Within HSE06 hybrid DFT, Au<sub>6</sub>In<sub>5</sub> (C2/m) ([100] axis strained uniaxially by -3%) is found to have a cell volume per atom of 21.0 Å3/atom.
Y5ScNi2Zn4 (C2/m) (+1% biaxial strain in the (001) plane) was studied in HSE06 hybrid DFT, where its theoretical band gap equals 0.00 eV.